DFT results

B3LYP-D4/C-PCM predicts that the second transition state in the aqueous cleavage of the Si-C bond of Si(OH)3-CH2SiH3 (a cluster model of SiC or SiCO) by water (helped by ethylenediamine) (3 further explicit waters, etchant at 1 mol/L, associative path; at this point: Si-C breaks and H transfer) has a Si–C distance to the leaving group of 2.826 angstrom and an imaginary frequency (absolute value) of 185 cm⁻¹.
ωB97X-D3(BJ) predicts that gaseous SiMe3(NHSiMe3) (name: hexamethyldisilazane (HMDS)) has a centre-to-ligand Si–C distance of 1.873 angstrom, a centre-to-ligand Si–N distance of 1.732 angstrom, a smallest C-Si-C angle (at the central atom) of 108 degrees, a largest C-Si-C angle (at the central atom) of 110 degrees, a smallest C-Si-N angle (at the central atom) of 108 degrees and a largest C-Si-N angle (at the central atom) of 112 degrees.
B3LYP-D4/C-PCM gives the first transition state in the aqueous cleavage of the Si-C bond of Si(CH3)2(OH)-CH3 (a cluster model of a low-k organosilicate) by HF (3 further explicit waters, etchant at 1 mol/L, dissociative path; at this point: Si-C breaks and H transfer) a Si–C distance to the leaving group of 2.059 angstrom and an imaginary frequency (absolute value) of 555 cm⁻¹.
B3LYP-D4/C-PCM predicts that the intermediate in the aqueous cleavage of the Si-C bond of Si(OH)3-CH(SiH3)2 (a cluster model of SiC or SiCO) by F⁻ (3 further explicit waters, etchant at 1 mol/L, associative path; at this point: adduct) has a Si–C distance to the leaving group of 1.887 angstrom, a new Si–F bond length of 1.842 angstrom and a ∠(new ligand–central atom–leaving group) of 89 °.
ωB97X-D3(BJ) gives the transition state of the gas-phase reaction RuCp2 + Si(CH3)(OSiH3)3 → Ru(CH3)Cp + Si(OSiH3)3(cyclo[CHCHCHCHCH]) (singlet path; second reactant: a molecular model of a methyl; surface modeled: a low-k organosilicate) (remark: another of the model's groups binds in the highest saddle, which may lie too low) a forming Si–C bond length of 1.90 angstrom and a Mayer bond order of the incipient Si···C bond of 1.00.
ωB97X-D3(BJ) gives the product complex of the gas-phase reaction CoCp(CO)2 + Si(NH2)4 → Co(NH2)(CO)2 + Si(NH2)3(cyclo[CHCHCHCHCH]) (singlet; second reactant: a molecular model of an amino group; surface modeled: silicon nitride) a Si-C bond distance (bond that forms during the reaction) of 1.96 angstrom and a silicon-carbon bond order from Mayer analysis for the bond that the reaction forms of 0.88.
ωB97X-D3(BJ) gives the gas-phase reaction Ru(tmm)(CO)2 + Si(CH3)(OSiH3)3 → Ru(Si(OSiH3)3)(CH3)(tmm)(CO)2 (second reactant: a molecular model of a methyl; surface modeled: a low-k organosilicate; tmm: trimethylenemethane) a distance in the product between the formerly bonded Si and C atoms of 4.34 angstrom, a MBO of the broken Si–C bond in the product of 0.00, a length of the newly formed Ru–Si bond in the product of 2.37 angstrom, a Mayer bond order of the new Ru-Si bond in the product of 0.78, a length of the newly formed Ru–C bond in the product of 2.17 angstrom and a Mayer bond order of the new Ru-C bond in the product of 0.90.
ωB97X-D3(BJ) gives the transition state of the gas-phase ligand exchange Si(CH3)3(N(CH3)2) + SiH2Cl2 → SiCl(CH3)2(N(CH3)2) + SiH2ClCH3 (on the S = 0 spin surface) a distance between the Si and C atoms of the bond being broken of 2.69 angstrom, a Mayer bond order of the breaking Si–C bond of 0.19, a distance between the Si and Cl atoms of the bond being broken of 2.37 angstrom, a Mayer bond order of the breaking Si–Cl bond of 0.66, a forming Si–Cl bond length of 3.38 angstrom and a Mayer bond order of the incipient Si···Cl bond of 0.13.
B3LYP-D4/C-PCM predicts that the intermediate in the aqueous cleavage of the Si-C bond of SiF3-CH3 (a cluster model of a low-k organosilicate) by two HF (3 further explicit waters, etchant at 1 mol/L, its parts already together, associative path; at this point: adduct) has a Si–C distance to the leaving group of 1.853 angstrom.
B3LYP-D4/C-PCM gives the first transition state in the aqueous cleavage of the Si-C bond of Si(OH)3-C≡CH (a cluster model of a low-k film, as made or after a plasma) by OH⁻ (3 further explicit waters, etchant at 1 mol/L, associative path; at this point: Si-O forms and H transfer) a Si–C distance to the leaving group of 1.864 angstrom, an imaginary frequency (absolute value) of 211 cm⁻¹, a forming Si–O bond distance of 2.365 angstrom and an attack angle relative to the bond to the leaving group of 177 °.
ωB97X-D3(BJ) gives the metathesis reaction SiH2I2 + Zn(C2H5)2 → SiHI2CH2CH3 + ZnH(C2H5) in the gas phase a Si-C distance (new bond, first product) of 1.86 angstrom, a MBO(Si–C) for the new bond in the first product of 1.11, a charge on Si in the first product from Hirshfeld population analysis of 0.27 e, a distance between the newly bonded Zn and H atoms in the second product of 1.54 angstrom, a Mayer bond index for the Zn-H bond formed in the second product of 0.94 and a Hirshfeld atomic charge of Zn in the second reaction product of 0.41 e.
ωB97X-D3(BJ) predicts that gaseous Si(vinyl)⁻ (triplet, anion of: vinylsilicon) has a centre-to-ligand Si–C distance of 1.889 angstrom.
B3LYP-D4/C-PCM gives the intermediate in the aqueous oxidation of the Si-C bond of SiF3-CH3 (a cluster model of a low-k organosilicate) by H2O2 with F⁻ (3 further explicit waters, etchant at 1 mol/L, its parts already together, multistep oxidation; at this point: adduct) a Si–C distance to the leaving group of 1.863 angstrom, a new Si–O bond length of 1.715 angstrom and a ∠(new ligand–central atom–leaving group) of 122 °.
ωB97X-D3(BJ) gives gaseous SiMe2(NH2)2 (name: diaminodimethylsilane) a centre-to-ligand Si–C distance of 1.872 angstrom, a centre-to-ligand Si–N distance of 1.724 angstrom, a C–Si–C interatomic angle of 109 °, a smallest C–Si–N bond angle of 106 °, a widest angle at silicon between Si–C and Si–N bonds of 116 ° and a N–Si–N interatomic angle of 106 °.
ωB97X-D3(BJ) gives the transition state of the gas-phase protolysis Si(CH3)3(N(CH3)2) + HCl → SiCl(CH3)2(N(CH3)2) + CH4 (on the S = 0 spin surface) a distance between the Si and C atoms of the bond being broken of 2.20 angstrom, a Mayer bond order of the breaking Si–C bond of 0.55, a distance between the H and Cl atoms of the bond being broken of 1.80 angstrom, a Mayer bond order of the breaking H–Cl bond of 0.35, a forming Si–Cl bond length of 2.95 angstrom and a Mayer bond order of the incipient Si···Cl bond of 0.24.
ωB97X-D3(BJ) gives the TS for the homogeneous vapor-phase exchange of ligands that converts Rh(CH2CHCH2)(CO)2 and SiH2Cl2 into RhCl(CO)2 and SiH2ClCH2CHCH2 (singlet PES, step 1/2) a Si-C bond distance (bond that forms during the reaction) of 3.39 angstrom and a silicon-carbon bond order from Mayer analysis for the bond that the reaction forms of 0.00.
ωB97X-D3(BJ) gives gaseous SiMe(OEt) (name: ethoxo(methyl)silicon) a centre-to-ligand Si–C distance of 1.889 angstrom, a Si–O distance of 1.655 angstrom and an angle subtended at Si by C and O of 97 °.
B3LYP-D4/C-PCM predicts that the second transition state in the aqueous cleavage of the Si-C bond of Si(OSiH3)3-CH3 (a cluster model of a low-k organosilicate) by F⁻ (3 further explicit waters, etchant at 1 mol/L, associative path; at this point: Si-O forms, Si-C breaks and H transfer) has a Si–C distance to the leaving group of 2.228 angstrom, an imaginary frequency (absolute value) of 1440 cm⁻¹, a forming Si–O bond distance of 1.898 angstrom and an attack angle relative to the bond to the leaving group of 77 °.
ωB97X-D3(BJ) gives an intermediate complex in the ligand exchange Rh(CH2CHCH2)(CO)2 + SiH2Cl2 → RhCl(CO)2 + SiH2ClCH2CHCH2 in the gas phase (singlet, Rh–C not yet broken, Rh–Cl already formed, no other reacting bond present) a Si-C bond distance (bond that forms during the reaction) of 3.15 angstrom and a silicon-carbon bond order from Mayer analysis for the bond that the reaction forms of 0.08.
B3LYP-D4/C-PCM gives the second transition state in the aqueous cleavage of the Si-C bond of SiF3-CH3 (a cluster model of a low-k organosilicate) by HF (6 further explicit waters, etchant at 1 mol/L, associative path; at this point: Si-O forms) a Si–C distance to the leaving group of 1.886 angstrom, an imaginary frequency (absolute value) of 74 cm⁻¹, a forming Si–O bond distance of 2.481 angstrom and an attack angle relative to the bond to the leaving group of 84 °.
ωB97X-D3(BJ) predicts that the pre-reaction complex of the gas-phase reaction Al(CH3)3 + SiF(OSiH3)3 → Al(CH3)2F + Si(CH3)(OSiH3)3 (singlet; second reactant: a molecular model of a fluoride; surface modeled: silica) has a Si-C bond distance (bond that forms during the reaction) of 3.39 angstrom and a silicon-carbon bond order from Mayer analysis for the bond that the reaction forms of 0.04.
B3LYP-D4/C-PCM gives the intermediate in the aqueous cleavage of the Si-C bond of Si(OH)3-CH3 (a cluster model of a low-k organosilicate) by water (helped by ethylenediamine) (3 further explicit waters, etchant at 1 mol/L, associative path; at this point: adduct) a Si–C distance to the leaving group of 1.891 angstrom.
ωB97X-D3(BJ) predicts that the reactant complex of the gas-phase reaction Al(CH3CH(CH3)O)(CH3)2 + SiH(NH2)3 → AlH(CH3CH(CH3)O)(CH3) + Si(CH3)(NH2)3 (singlet; second reactant: a molecular model of a hydride on nitride; surface modeled: silicon nitride) has a Si-C bond distance (bond that forms during the reaction) of 4.12 angstrom and a silicon-carbon bond order from Mayer analysis for the bond that the reaction forms of 0.00.
ωB97X-D3(BJ) predicts that the gas-phase reaction CoCp(CO)2 + Si(NH2)4 → Co(NH2)(CO)2 + Si(NH2)3(cyclo[CHCHCHCHCH]) (second reactant: a molecular model of an amino group; surface modeled: silicon nitride) has a distance between the newly bonded Si and C atoms in the second product of 1.91 angstrom, a Mayer bond index for the Si-C bond formed in the second product of 0.92 and a Hirshfeld atomic charge of Si in the second reaction product of 0.45 e.